Calculated properties

## interstitial O near the a-Al₂O₃/a-In₃GaZn₂O₈ interface, 2.2 Å into the amorphous Al2O3 from interface 1, bonded to 1 Al + 1 In + 1 O at charge +2, bonded to 2 Al + 1 In at charge -2, Fermi level at the VBM of amorphous In3GaZn2O8, against O2 molecules
HISS results
remark: one site in one model; not converged with the cell's size; not checked against measurements
formation energy of the -1 charge state: 3.72 eV

## CHCCHCHCCH2C adsorbed on Ir(100)
RPBE//rev-vdW-DF2 results
remark: the same calculation in rev-vdW-DF2 missed its lab check
formation energy referenced to gas-phase CH₄ and H₂: 7.63 eV

## CH₂ on Si-precovered (15.6 nm⁻²), Si-terminated NiSi₂(111), surface cell area 1.15 nm²
RPBE//rev-vdW-DF2 results
remark: the same calculation in rev-vdW-DF2 missed its lab check on clean surfaces; the surface itself rearranges; an adsorbed state may be short-lived
formation energy referenced to gas-phase CH₄ and H₂: 1.39 eV
shift in adsorption energy vs. the clean surface (positive if weaker): -0.06 eV

## CHCHCCHO adsorbate on Rh(100)
RPBE//rev-vdW-DF2 results
remark: the same calculation in rev-vdW-DF2 missed its lab check
ΔE_form with CH₄, H₂O and H₂ gases as the energy reference: 5.37 eV

## O-precovered Mo(110) (10.7 O per nm²) with adsorbed CH₃CHOH, surface cell area 1.12 nm²
r2SCAN+rVV10//rev-vdW-DF2 results
remark: the same calculation in rev-vdW-DF2 missed its lab check on clean surfaces; the layer has a lower arrangement that the search missed
ΔE_form with CH₄, H₂O and H₂ gases as the energy reference: 1.14 eV

## AlH(CH₃)* on Al/Sc-terminated Al₃Sc(111) precovered with 8.6 Br*/nm², surface cell area 1.16 nm²
optB88-vdW//rev-vdW-DF2 results
remark: the same calculation in rev-vdW-DF2 missed its lab check on clean surfaces; an adsorbed state may be short-lived
formation energy relative to Al(s) and CH₄(g): 0.34 eV
shift in adsorption energy vs. the clean surface (positive if weaker): 0.79 eV

## one In atom replacing Al in the vicinity of the bixbyite-type In₂O₃(001)/amorphous Al₂O₃ interface, 1.4 Å into the amorphous Al2O3 from interface 1, at a site bonded to 4 O, Fermi level at the VBM of bixbyite In2O3, against tetragonal In and fcc Al
DFT-r2SCAN results
remark: one site in one model; not converged with the cell's size; not checked against measurements
formation energy of the 0 charge state: 3.89 eV

## interstitial hydrogen close to the interface of a HfO₂/SiO₂ bilayer on (001)-oriented Si₀.₇₅Ge₀.₂₅ biaxially strained to the Si lattice constant, 0.6 Å into the Si0.75Ge0.25 from interface 1, the upper (001) face of Si0.75Ge0.25 against SiO2, bonded to 2 Si at charge +1, bonded to 1 Si at charge -1, Fermi level at the VBM of Si0.75Ge0.25, against H2 molecules
HISS results
remark: one site in one model; its rebonding leaves an atom further out short of a bond; not checked against measurements
formation energy of the -1 charge state: 1.93 eV

## Si vacancy near the interface of SiO₂ on the polar faces of 4H-SiC (model 4), 1.3 Å into the 4H-SiC from interface 2, the C face, (000-1), of 4H-SiC against SiO2, at a site bonded to 4 C, Fermi level at the VBM of 4H-SiC, against Si
HISS results
remark: one site in one model; the defect moves or rebonds away from this site; includes a wider rearrangement of the stack; not converged with the cell's size; not checked against measurements
formation energy of the +1 charge state: 1.45 eV

## an O vacancy near the interface of GeO2 on Ge(110), 0.3 Å into the amorphous GeO2 from interface 1, at a site bonded to 2 Ge, Fermi level at the VBM of Ge, against O2 molecules
DFT-HSE06 results
remark: one site in one model; not checked against measurements
formation energy of the 0 charge state: 2.37 eV

## Cl-precovered Ru(0001) (5.9 Cl per nm²) with adsorbed CHOH, surface cell area 1.02 nm²
RPBE//rev-vdW-DF2 results
remark: the same calculation in rev-vdW-DF2 missed its lab check on clean surfaces; an adsorbed state may be short-lived
ΔE_form with CH₄, H₂O and H₂ gases as the energy reference: 2.33 eV
shift in adsorption energy vs. the clean surface (positive if weaker): 0.35 eV

## interstitial-type O defect near the interface of an orthorhombic Hf₀.₅Zr₀.₅O₂(100) layer on non-crystalline SiO₂, 1.2 Å into the amorphous SiO2 from interface 1, bonded to 1 O + 1 Si at charge +2, bonded to 1 Hf + 1 Si at charge -2, Fermi level at the VBM of orthorhombic Hf0.5Zr0.5O2, against O2 molecules
DFT-HSE06 results
remark: one site in one model; includes a wider rearrangement of the stack; the defect moves or rebonds away from this site; not checked against measurements
formation energy of the +2 charge state: -1.50 eV

## W on Hf's site near the interface of amorphous HfO2 on amorphous SiO2, 0.3 Å into the amorphous HfO2 from interface 2, at a site bonded to 7 O, Fermi level at the VBM of amorphous HfO2, against bcc W and hcp Hf
DFT-r2SCAN results
remark: one site in one model; not checked against measurements
formation energy of the 0 charge state: 6.28 eV
formation energy of the -1 charge state: 9.62 eV

## IrF on Al/Ir-terminated IrAl(110) with 15.6 preadsorbed Al atoms/nm², surface cell area 1.02 nm²
RPBE//rev-vdW-DF2 results
remark: the same calculation in rev-vdW-DF2 missed its lab check on clean surfaces
formation energy relative to Ir(s), HF(g) and H₂(g): -0.90 eV
shift in adsorption energy vs. the clean surface (positive if weaker): -1.76 eV

## Si(CH3)2(N(C(CH3)(NCH(CH3)2))(CH(CH3)2)) adsorbed on Co(0001)
rev-vdW-DF2 results
remark: this method missed its lab check
ΔE_f [CH₄(g)/NH₃(g)/SiH₄(g)/H₂(g) reference]: 5.12 eV

## SiH₂Cl on Ni/Si-terminated NiSi(111) at an EtCp precoverage of 1.9 per nm², surface cell area 1.54 nm²
RPBE//rev-vdW-DF2 results
remark: the same calculation in rev-vdW-DF2 missed its lab check on clean surfaces
ΔE_form with SiH₄, HCl and H₂ gases as the energy reference: -1.20 eV

## H_i near the SiO₂/Si-strained Si₀.₇₅Ge₀.₂₅(110) interface, 0.4 Å into the amorphous SiO2 from interface 1, bonded to 1 Si at charge +1, bonded to 1 Si at charge -1, Fermi level at the VBM of Si0.75Ge0.25, against H2 molecules
HISS results
remark: one site in one model; its rebonding leaves an atom further out short of a bond; not checked against measurements
formation energy of the -1 charge state: 1.86 eV

## PF2 adsorbed on Al-terminated NiAl(100)
RPBE//rev-vdW-DF2 results
remark: the same calculation in rev-vdW-DF2 missed its lab check; an adsorbate has partly split
ΔE_form with HF, PH₃ and H₂ gases as the energy reference: -2.46 eV

## Zr(cyclo[C(CH2)CHCHCHCH])(CH3O)(MeCp)(CH3) adsorbed on Al-terminated D023-ZrAl3(110)
r2SCAN+rVV10//rev-vdW-DF2 results
remark: the same calculation in rev-vdW-DF2 missed its lab check
E_form using solid Zr and CH₄, H₂O and H₂ gases as references: 11.56 eV

## CH₃CHCH₃ on the (101) face of Al/Cu-terminated θ-CuAl₂
r2SCAN+rVV10//rev-vdW-DF2 results
remark: the same calculation in rev-vdW-DF2 missed its lab check
formation energy referenced to gas-phase CH₄ and H₂: 1.62 eV

## cyclo[C(CH3)(NCH3)N(CH3)Si] adsorbed on Ni(111)
rev-vdW-DF2 results
remark: this method missed its lab check; a bond is so stretched that an adsorbate may be little more than its pieces; some starts fell apart, so it may be short-lived
ΔE_f [CH₄(g)/NH₃(g)/SiH₄(g)/H₂(g) reference]: 2.74 eV

## interstitial O near the interfaces of HfO₂ on an interfacial SiO₂ layer on Si(110), 3.5 Å into the amorphous HfO2 from interface 3, the second interface of SiO2 with HfO2, bonded to 1 Hf + 1 Si at charge 0, bonded to 2 Hf + 1 Si at charge -2, Fermi level at the VBM of Si, against O2 molecules
HISS results
remark: one site in one model; its depth differs with its charge; not checked against measurements
formation energy of the -2 charge state: 0.87 eV

## cyclo[CCHCHCHCH] adsorbed on Si-terminated MnP-type RhSi(011) (axes b < a < c) precovered with 15.2 Si per nm², surface cell area 1.58 nm²
optB88-vdW//rev-vdW-DF2 results
remark: the same calculation in rev-vdW-DF2 missed its lab check on clean surfaces
formation energy referenced to gas-phase CH₄ and H₂: 5.14 eV
shift in adsorption energy vs. the clean surface (positive if weaker): -0.41 eV

## vacant Si site near the boundary between Si₄O₅N₂ and a Si(001) substrate, 5.1 Å past interface 1 into silicon, position bonded to 4 Si, electron chemical potential at the Si VBM, atomic chemical potential from Si
DFT-r2SCAN results
remark: one site in one model; a nearby site is lower; a lower state of another sort isn't counted; not checked against measurements
formation energy of the 0 charge state: 2.46 eV